| crystal | case | method | remark | result |
|---|---|---|---|---|
| glassy InGaZnO4 | O atom (neighbours Zn at 1.87 Å (which has 4 O), Zn at 1.90 Å (3 O), In at 2.04 Å (6 O); 3.32 Å from the defect) at an O vacancy (charge +1; the missing O was bonded to 2 In and 2 Zn; nearest metals Zn at 1.9 Å, In at 2.1 Å, In at 2.4 Å, Ga at 3.0 Å and Zn at 3.4 Å) | HSE06 on r²SCAN geometries | not checked against measurements; a learned potential made the glass; it may ionize in a larger cell; this form is never the stable one in HSE06 | ¹⁷O isotropic hfcc -52.0 MHz; ¹⁷O hyperfine principal value (smallest in magnitude) -44.1 MHz; principal value of A(¹⁷O) with the second-largest magnitude -44.3 MHz; ¹⁷O HFC tensor principal value of greatest magnitude -67.6 MHz |
| gaseous SnH3Me | name: trihydrido(methyl)tin | CCSD(T)//ωB97X-D3(BJ) | not checked against measurements | ionization energy without geometry relaxation 10.66 eV; IE_ad 9.56 eV |